Computed values

compound, symmetry, system, functional, remark, result
MnRhNiGa, F-43m, -, MACE-MPA-0 (machine-learned potential), -, enthalpy of formation -0.40 eV/atom
CoSO4, Pnma, "P substituting for O (3-fold site), 1 in 32", r2SCAN, not the ground state, cell parameter a 8.751 Å; lattice parameter b 6.679 Å; lattice parameter c 4.733 Å; mean dopant–nearest-neighbour distance 2.091 Å; ΔV/V (per-atom volumes) 1.613 %
V7Co6, -, "(10-11) film, about 8 Å thick", BEEF-vdW, "doubtful: the cells may be in different spin or electronic states, so their differences needn't come from the stated change", DOS near E_F (about ±0.2 eV) 1.524 states/eV per atom
MgZr₂Pt, P4mm, -, r2SCAN, -, volume 20.2 Å3/atom
Zr2Ta2MoC5, C2/m, "neutral C vacancy (next to 6 Ta), 30-atom cell, from the pure elements", MACE-MPA-0 (machine-learned potential), -, E_f 0.52 eV
Mg₂RhAu, Fm-3m, -, PBEsol, -, DOS near E_F (about ±0.4 eV) 0.388 states/eV per atom
coesite (SiO₂), -, "Li substituting for Si (site 1 of 2), 1-in-8 replacement", mBJ, -, total magnetization of the cell 3 μ_B; largest local spin magnetic moment μ_spin 0.776 μ_B
Lu₃NiGa₂Ge₃, P-62m, -, r2SCAN, -, DOS near E_F (about ±0.4 eV) 0.430 states/eV per atom
Cu₄ScInAl₂S₄Se₄, C2, -, PBEsol, -, hole effective mass m_h* harmonically averaged over directions 0.471 m_e; ΔE_mix vs. C2 Cu₂InAlS₂Se₂ and C2 Cu₂ScAlS₂Se₂ 0.698 meV/atom
LaCr₂Si₂C, P4/mmm, "Sb substituting for Cr, 1-in-8 replacement", rVV10, doubtful: it includes the strain energy of another functional's geometry, ΔE_sub 4.22 eV
(100) Pt₂Cu surface, Cmcm, film thickness 7.5 Å, MS1, -, DOS near E_F (about ±0.2 eV) 1.160 states/eV per atom
ScNb₂Si₂, P4/mbm, "neutral Nb vacancy, 30-atom host supercell, chemical potentials taken from the elemental phases", HSE06, doubtful: it includes the strain energy of another functional's geometry, E_f 4.12 eV
Ti₇CN₆, C2/m, "neutral N vacancy (site 2 of 3), 42-atom simulation cell", optB86b-vdW, -, DOS near E_F (about ±0.4 eV) 0.410 states/eV per atom
In₃SbTe₆, Pm, -, r²SCAN+D4, doubtful: it includes the strain energy of another functional's geometry, ΔE_mix vs. R-3m In₂Te₃ and R-3m Sb₂Te₃ -11.29 meV/atom
(001) CsF₂ surface, I4/mmm, film thickness 7.1 Å, r²SCAN+SOC, -, DOS near E_F (about ±0.2 eV) 1.871 states/eV per atom
MnAu3, I4/mmm, -, PBEsol, -, volume 16.3 Å3/atom